Calculations on Na2CdSnO4 in P-6m2 with MACE-MPA-0 (machine-learned potential) yield a lowest zone-center optical phonon frequency (negative if imaginary) of 57.77 1/cm.
Calculations on orthorhombic WNbO5 in Pmmm with PBE yield a D(E) averaged from about 0.4 eV below to about 0.4 eV above EF of 0.295 states/eV per atom.